Compound & Space group & System & Functional & Remark & Result \\
\hline
3C-gallium phosphide & - & nitrogen-hydrogen pair (N_{P}–H_{i}), charge 0, spin 1/2, about C3v symmetry, nucleus: P with 4 Ga at 2.33 to 2.36 Å, 2.33 Å from the atom with the most spin, mean of 3 alike & PBEsol on HSE06 geometries & - & N↑ − N↓ in the atom's Voronoi cell 0.049 electrons \\
baddeleyite-type hafnium oxide & - & substitutional silver impurity at the hafnium site (Ag_{Hf}), charge 0, spin 1/2, about C1 symmetry, nucleus: O with 2 Hf at 2.07 to 2.10 Å and 1 O at 2.36 Å, with the most spin & r²SCAN on HSE06 geometries & in a test radical the isotropic part was over 25% off the all-electron value & a_iso(¹⁷O) -88.2 MHz; uniaxial hyperfine constant b of the oxygen-17 nucleus (A∥ = a + 2b) -111 MHz \\
diffusion of the pair of substitutional P and a vacancy on Ru sites along the Σ3 (112)[1-10] symmetric tilt grain boundary in CsCl-type RuAl & - & - & DFT (PBEsol) & not checked against measurements; the defect's lowest form includes an antisite, and might come apart; a path might leave an antisite behind & energy barrier to migration along [1-10] 2.48 eV; energy barrier to migration along [11-1] 3.38 eV \\
unsupported ultrathin film of rutile-phase TiO2 (P42/mnm) consisting of 10 cation planes parallel to (001) & - & 2×2 cell, 2 × (O → 2 Cl) on each face, 84 Å² cell & r²SCAN+rVV10 & not checked against measurements & surface energy σ (mean of both faces, relative to the crystal and free HCl and H2O at 0 K) 0.97 J m⁻²; substitution energy per O replaced with 2 Cl, relative to the clean slab, with HCl as reactant and H2O as by-product (negative if exothermic) -1.830 eV; vacuum-level difference ΔE_vac between the two sides (absolute value) 0.01 eV; shift in bulk-based ionization potential from the bare-slab value (averaged over both surfaces) 2.17 eV \\
Si(100)-(2×1), with one Br on each dimer atom & - & etch step (*Si)2SiBr2 + Br(g) → (*Si)SiBr3 + *Si• (Br• breaking the Si-Si back bond; once the site has reacted with 1 Br2), 1.18 nm² cell & r²SCAN+rVV10 & not checked against measurements; includes the strain of a crowded layer; one ligand starts as a bridge to another atom; other bonds change too; without the halogen atom's spin-orbit coupling & reaction energy with the separated reactants as the zero of energy -1.36 eV \\
interstitial oxygen close to the interface of a-HfO2 on 1L MoS2 & - & 0.1 Å into the monolayer MoS2 from interface 1, bonded to 1 S at charge 0, bonded to 1 H + 1 Hf at charge -2 & HSE06+D3(BJ) & one site in one model & net spin moment, q = 0 0.00 μ_B; shortest bond distance from the O atom, to a neighbouring S, charge state 0 1.495 Å; net atomic charge on the O atom from IAO population analysis, charge state 0 -0.87 e \\
Si dangling bond plus S, back-bonded to two Si and one O, near the interface of a HfO2/SiO2 stack on Si(001) & - & 0.6 Å deep in Si, interface 1, top SiO2/Si(001) interface & HSE06 hybrid DFT & one site in one model; shallow levels aren't counted; a lower structure may be missing; the passivant also bonds to other atoms; its rebonding leaves an atom further out short of a bond & energetically favored charge state with EF at the VBM of silicon 0.00 e; stable charge q with the Fermi energy at the bottom of the Si conduction band -1 e \\
gas-phase dissociation ScCl2(OiPr) → ScCl(OiPr) + Cl & - & - & CCSD(T)//ωB97X-D3(BJ) & not checked against measurements & bond strength (BDE, 0 K) 5.31 eV \\
bilayer of α-In2Se3-type Ga2Te3 (fourfold side down) sliding from AbBcA BaAcB to AbBcA CbBaC stacking & - & bottom-up stacking notation, uppercase anions & r²SCAN+rVV10 & not checked against measurements; rough, as the gap is nearly or fully closed; a layer's own planes slip at some shifts, so it may keep its form only by symmetry & change in the electrostatic potential step (top vacuum minus bottom vacuum) 16.6 mV; switchable 2D sheet polarization (half the size of the change in dipole per area normal to the plane) 0.074 pC/m; interlayer binding energy (in AbBcA CbBaC stacking) 17.17 meV/Å² \\
cubic yttrium oxide & Ia-3 & germanium-germanium pair (Ge_{Y}–Ge_{Y}), charge -1, spin 1/2, on the Y site with 6 O at a mean 2.28 Å and the Y site with 6 O at a mean 2.28 Å, about C1 symmetry, nucleus: Y with 6 O at 2.22 to 2.32 Å, 3.83 Å from the atom with the most spin & PBEsol on HSE06 geometries & this charge is never the stable one; the isotropic part lacks core polarization & ⁸⁹Y isotropic hyperfine coupling constant -12.2 MHz; Y-89 axial HFCC b (A∥ = a_iso + 2b) -1.28 MHz \\
ordered Hf0.5Zr0.5O2 & Pc & aluminum-yttrium pair (Al_{Hf}–Y_{Hf}), polar orthorhombic phase, Hf and Zr in alternate (001) planes, charge -1, spin 1/2, about C1 symmetry, nucleus: Y with 7 O at 2.14 to 2.56 Å, part of the defect, 2.56 Å from the atom with the most spin & DD-PBE0 on HSE06 geometries & this charge is never the stable one & N↑ − N↓ in the atom's Voronoi cell 0.001 electrons \\
N on Si's site near the interface of pseudomorphic Si0.75Ge0.25 on Si(001) & - & Si0.75Ge0.25 side of interface 1, d = 0.3 Å & HISS & one site in one model; shallow levels aren't counted & thermodynamically stable charge state for EF at the Si0.75Ge0.25 valence band maximum 1 e; stable defect charge state at EF = EC of Si0.75Ge0.25 -1 e \\
monoclinic (P21/c) Hf0.5Zr0.5O2 with Ga on 3.12% of cation sites and F on 1.56% of anion sites & - & fully relaxed Zr16Hf15GaO63F supercell, one special quasi-random structure & HSE06 hybrid DFT & not checked against measurements & smallest pseudocubic lattice constant 5.137 Å; intermediate edge length of the pseudocubic cell 5.174 Å; longest pseudocubic lattice constant 5.321 Å \\
CHC* → C2* + H* on Si-terminated NbSi2(10-12) with 11.7 Si/nm² preadsorbed & - & 1.53 nm² surface supercell & r²SCAN+rVV10//rev-vdW-DF2 & the same calculation in rev-vdW-DF2 missed its lab check on clean surfaces' barriers; the layer has a lower arrangement that the search missed; the barrier may be too high, as the path starts above the reactants' lowest state; the surface itself rearranges; a lower path, on which other bonds change too, may exist & transition-state energy relative to that on the clean surface, both referenced to the gas phase 1.08 eV \\
MoSe2 (2H polytype, P63/mmc) containing 5.0×10²⁰ Cl atoms per cm³ on 1.56% of its Se lattice sites & - & 3D bulk layered phase, charge-neutral ordered dopants, undoped r2SCAN+rVV10 cell, 3m dopant site, no spin-orbit & LAK on r²SCAN+rVV10 geometries & the same calculation in HSE06 missed its lab check; another form is close in energy, and other methods may prefer it; the sampled k-points may miss some valleys & optical mass m_opt with the donors replaced by host atoms and jellium at the same free-electron count 0.667 mₑ; bare plasma energy of the jellium-doped host at the same electron density 1.02 eV \\
adsorbed Si2H6 → adsorbed SiH3SiH2 + adsorbed H on Ni/Si-terminated NiSi(111) bearing 1.3 iPr-amd ligands per nm² & - & 1.54 nm² cell, iPr-amd: N,N'-diisopropylacetamidinate & r²SCAN+rVV10//rev-vdW-DF2 & the same calculation in rev-vdW-DF2 missed its lab check on clean surfaces' barriers; an adsorbed state may be short-lived; the layer rearranges into a higher form than its reference, and a lower one may exist; the barrier may be far too high, as the top wasn't joined to the reactant; no saddle, as the path falls straight to the products & proposed-path barrier height above the adsorbed initial state 0.00 eV \\
diamond-cubic Ge & Fd-3m & Hg on Ge's site, in its lowest form at each charge & r2SCAN meta-GGA & - & ΔV_rel (q = -1, EF = EV) 10.6 Å³; V_rel (q = -1, EF = CBM) 3.1 Å³; strain derivative of the defect formation energy, dE_f/dε, for biaxial tension in the (001) plane, q = -1, EF at the VBM -62 meV/%; lowest slope of formation energy vs. tensile strain among defect orientations, uniaxial stress along [110], charge -1, Fermi level at the valence band maximum -56 meV/%; max. dE_f/dε over orientations (uniaxial stress ∥ [110], tensile ε > 0, q = -1, EF = E_VBM) -5 meV/% \\
trinickel silicide & Pm-3m & substitutional manganese impurity at the nickel site (Mn_{Ni}), Δμi ≤ 0 and vacancy E_f ≥ 0 as the only bounds on the rich limits, no limits from other compounds & optB86b-vdW on r²SCAN geometries & not checked against measurements & solution energy of Mn under Ni-rich conditions, relative to bulk Mn 0.44 eV; solution energy of Mn under Si-rich conditions, relative to bulk Mn -0.16 eV \\
NbC & Fm-3m & Os migration by the vacancy mechanism, on Nb's site, paired with a vacancy of Nb & PBEsol on r²SCAN geometries & the same calculation in r2SCAN missed its lab check; the ideal crystal is unstable in this method & Ea for diffusion at constant cv 4.29 eV \\
formation of Hf(N(CH3)2)(CH3O)3 and SiH3OCH3 from Hf(CH3O)4 and SiH3N(CH3)2 by gas-phase ligand exchange & - & - & transition-state theory with Eckart tunneling on r²SCAN-D4//ωB97X-D3(BJ) & not checked against measurements; part of the path wasn't followed, so the barrier may be higher & log10 k at 100 °C (high-pressure limit, k in cm³ molecule⁻¹ s⁻¹) -18.6; log10 k at 200 °C (high-pressure limit, k in cm³ molecule⁻¹ s⁻¹) -17.9; log10 k at 300 °C (high-pressure limit, k in cm³ molecule⁻¹ s⁻¹) -17.3; log10 k at 400 °C (high-pressure limit, k in cm³ molecule⁻¹ s⁻¹) -16.9 \\
orthorhombic-phase (100) Hf0.5Zr0.5O2 on top of a-SiO2 & - & Si atom (bonded to 3 O at 1.63 to 1.65 Å and 1 Si at 2.39 Å; 1.4 Å from the defect's centre; 4.1 Å into the amorphous SiO2 from the interface) at an O vacancy (charge 0; 3.0 Å into the amorphous SiO2 from the interface) in a stack & r²SCAN ΔSCF on HSE06 geometries & atoms' shifts narrowly missed their lab check; one small model of the interface; the alloy is an ordered stand-in; the frozen core made Si's shifts 12% too large in test molecules & defect-induced shift in the Si 2p binding energy of the same atom -0.69 eV \\
hafnium silicate & I4_1/amd & vacancy-hydrogen pair (Vac_{Hf}–H_{i}), charge -1, atom: O with 1 O at 1.49 Å, 1 Si at 1.71 Å and 1 Hf at 2.36 Å, 2.3 Å from the defect & r²SCAN ΔSCF & such values missed their lab check & initial-state component of the oxygen 1s XPS chemical shift, referenced to the defect-free host 2.30 eV \\
antiparallel bilayer of H-WTe2 on ZrS2 sliding from AbC AcA to AbC BaB stacking & - & site letters run upward, cations lowercase and anions uppercase, layers constrained to equal in-plane lattice constants & optB86b-vdW & not checked against measurements; rough, as the gap is nearly or fully closed; sensitive to the choice of valence shells & interlayer binding energy (in AbC AcA stacking) 25.69 meV/Å²; sliding barrier (out of AbC AcA stacking) 36.85 meV per unit cell; sliding barrier per area (out of AbC AcA stacking) 3.310 meV/Å²; sliding energy barrier from AbC BaB stacking 2.46 meV per unit cell; peak interlayer shear stress (out of AbC AcA stacking) 604 MPa \\
the reaction SiHCl3* → SiCl3* + H* on Rh(100) & - & - & harmonic transition-state theory on r²SCAN+rVV10//rev-vdW-DF2 & the same calculation in rev-vdW-DF2 missed its lab check on barriers; it probably has a faster way to split; the saddle is mainly another motion than the bond's breaking & log10 of the forward rate constant in s⁻¹ at 200 °C 10.1; log10 of the forward rate constant in s⁻¹ at 300 °C 10.4; log10 of the forward rate constant in s⁻¹ at 400 °C 10.7; lg(k_rev/s⁻¹) at 300 °C, site-normalised, unit coverages -8.0; log10 of the reaction probability per gas-surface collision at 300 °C 0.0 \\
amorphous indium gallium oxide with an atomic In:Ga ratio of 1:1 & - & In atom (bonded to 5 O; 3.64 Å from the defect) at an O vacancy with one H 2.4 Å away (charge -1; as H on metal; the missing O was bonded to 1 In and 2 Ga; the metals nearest to the vacant site are Ga at 1.3 Å, In at 1.9 Å, Ga at 2.2 Å, Ga at 3.6 Å and In at 3.6 Å) & r2SCAN meta-GGA & such values missed their lab check, which had only other elements; a learned potential made the glass; metals trap two of the electrons, and in HSE06 such forms are almost never as stable as charge +1 & C_Q (e²qQ/h) of ¹¹⁵In -226 MHz; ηQ 0.77 \\
gas-phase dissociative electron attachment e⁻ + PCl2(hmds) → PCl(hmds)⁻ + Cl & - & hmds: bis(trimethylsilyl)amido & B2GP-PLYP-D3(BJ)//ωB97X-D3(BJ) & not checked against measurements & 0 K thermochemical threshold energy 2.01 eV \\
amorphous phase of In-Ga-Zn-O with 3:2:1 cation stoichiometry & - & O atom (bonded to 2 In and 1 Ga; 2.91 Å from the defect) at an O vacancy holding one H (charge +1; as H on metal; the missing O was bonded to 2 In and 1 Ga; nearest metals Ga at 1.8 Å, In at 2.2 Å, In at 2.3 Å, In at 3.6 Å and Ga at 3.7 Å) & LAK on r²SCAN geometries & such values missed their lab check; a learned potential made the glass & C_Q(¹⁷O) 4.06 MHz \\
amorphous indium gallium oxide with an atomic In:Ga ratio of 1:2 & - & O atom (bonded to 2 Ga; 2.26 Å from the defect) at interstitial H (charge -1; as a hydroxyl; nearest metals Ga at 2.4 Å, Ga at 2.5 Å, Ga at 2.8 Å, In at 2.9 Å and In at 3.2 Å) & HSE06 on r²SCAN geometries & such values missed their lab check; a learned potential made the glass; metals trap two of the electrons, and in HSE06 such forms are almost never as stable as charge +1; includes a lasting rearrangement of the glass & C_Q(¹⁷O) -5.32 MHz \\
Si3N4/GaN stack with interfaces on the polar GaN faces & - & Si atom (bonded to 4 N at 1.70 to 1.87 Å; 3.1 Å from the defect's centre; 2.3 Å into the amorphous Si3N4 from the interface at the Ga face (0001) of GaN) at an N dangling bond (backed by two Si) (charge +1; 3.6 Å into the amorphous Si3N4 from the interface at the Ga face (0001) of GaN) in a stack & HSE06 ΔSCF & atoms' shifts narrowly missed their lab check; one small model of the interface; the frozen core made Si's shifts 12% too large in test molecules & defect-induced shift in the Si 2p binding energy of the same atom 0.40 eV \\
Fe & Im-3m & in shear on (123) along [-1-11], other stresses relaxed & DFT (PBEsol) & - & stored elastic energy under 18.7% shear deformation 74.8 meV/atom; stored elastic energy under 21% shear deformation 88.6 meV/atom; stored elastic energy under 24.5% shear deformation 108.3 meV/atom \\
platinum dialuminide & Fm-3m & neutral aluminum vacancy defect (Vac_{Al}) & optB86b-vdW on r²SCAN geometries & not checked against measurements & formation energy referenced to bulk Al 2.34 eV \\
(Be, Ti) co-doped layered hexagonal GaN with 8.33% Be and 8.33% Ti on the cation sites, layers held flat & - & fully relaxed Ga40Be4Ti4N48 supercell, one special quasi-random structure & DFT-LDA & not checked against measurements & energy relative to the wurtzite-type (B4) structure 365.6 meV per formula unit \\